## BaZn3Ga (I4mm), (100) surface, 4.5 Å film
BEEF-vdW results
density of states N(E) averaged over approximately EF ± 0.2 eV: 0.699 states/eV per atom

## CsRbBi2S4 (C2)
DFT (r2SCAN) results
heat of formation: -0.87 eV per atom